{"compound": "SnO₂", "space_group": "P6₃22, No. 182", "method": "DFT-PBEsol", "ω_max(Γ) of the simulation cell [1/cm]": 930.3}
{"compound": "TaNbNi₂Ga₂", "space_group": "P4̄m2, No. 115", "method": "rSCAN", "remark": "doubtful: it includes the strain energy of another functional's geometry", "ΔH_mix relative to TaNiGa (F4̄3m) and NbNiGa (F4̄3m) [meV per atom]": -0.274}
{"compound": "Sr₂Ir₂AlSi", "space_group": "P4mm, No. 99", "system": "-1.5% isotropic strain within the (001) plane", "method": "SCAN", "electronic density of states near the Fermi level (within about 0.2 eV) [states/eV per atom]": 0.524, "total energy per atom referenced to zero strain [meV per atom]": 6.770, "avg. in-plane stress (+ = tension) [GPa]": -3.097}
{"compound": "Pt₃Se₄Te₂", "space_group": "P3m1, No. 156", "system": "-0.8% [112̄0] uniaxial strain", "method": "rVV10", "average volume per atom [A^3/atom]": 23}